DFT results

| Crystal | Space group | Case | Functional | Remark | Result |
|---|---|---|---|---|---|
| Hf3Fe | #62 | - | MACE-MPA-0 (machine-learned potential) | without LO-TO splitting | highest optical phonon frequency at Γ 234 cm⁻¹ |
| C3Cl3N3 | #15 | - | DFT-LDA | doubtful: it includes the strain energy of another functional's geometry | ΔEf -0.2 eV/atom |
| Rb2CsRhF6 | #225 | - | PET-MAD-S 1.6+D3(BJ) (machine-learned potential) | - | ΔEf -2.6 eV/atom |
| BaSiSe3 | #12 | - | r2SCAN meta-GGA | - | ΔEf -1.3 eV/atom |
| Ti3Si4C7 | #160 | - | PET-OMat-S (machine-learned potential) | - | V/N 12 A^3/atom |
| Sr3MgFe2O9 | #164 | - | vdW-DF-C09 | - | magnetization M 0.0 Bohr magnetons per atom |
| Hg2ZnS3 | #164 | - | HISS | - | computed energy gap 0.0 eV |
| AgS2TaO7 | #63 | - | HSE06+D3(BJ) | - | computed direct band gap 3.598 eV |
| In2GaBP4 | I-42m | - | DFT (PBEsol) | - | V/N 20 A^3/atom |
| iridium disulfide | #166 | - | r²SCAN+D3(BJ) | - | average Fermi velocity 2.899 10⁵ m/s |
| Ag7Sn | #69 | - | rMS-RPBEl | - | density of states within about 0.2 eV of the Fermi energy 0.246 states/eV per atom |
| C2Cl4N3P | #63 | -3% strain along the [001] axis, no transverse cell relaxation | DD-r²SCANH | - | computed energy gap 6.8 eV |
| UO3 | P212121 | +1.8% shear strain between [100] and [010] | r2SCAN meta-GGA | doubtful: two programs disagree under PBEsol | mean nearest-neighbour (NN) spacing 1.934 Å; min. U–1NN distance 1.838 Å; maximum distance from U to its first-shell neighbors 1.867 Å |
| AuAgO2 | R-3m | on the lattice of ScAgO2 | rSCAN | - | density of states within about 0.2 eV of the Fermi energy 0.746 states/eV per atom; average Fermi velocity 2.299 10⁵ m/s |
| Co4Pt4Ni | I4/mmm | - | HSE06 hybrid DFT | - | density of states within about 0.2 eV of the Fermi energy 0.459 states/eV per atom; spin polarisation in the vicinity of the Fermi level -38.08 %; largest on-site spin moment 2.243 μB |
| Sc2InGaO6 | #146 | - | DFT (PBEsol) | - | ΔEf -2.7 eV/atom |